Simulation summary

Formula & System & Method & Remark & ε(+2/+1) − E$_{VBM}$, a-La$_{2}$O$_{3}$ [eV] & ε(+1/0) − E$_{VBM}$, a-La$_{2}$O$_{3}$ [eV] \\
\hline
V_O with 2 added H near the a-La$_{2}$O$_{3}$/a-SiO$_{2}$ interface & 1.8 Å into the amorphous La2O3 from interface 1 & HISS & one site in one model; a metastable level in HSE06; includes a wider rearrangement of the stack; the same calculation in HSE06 missed its lab check & 4.50 & 3.22 \\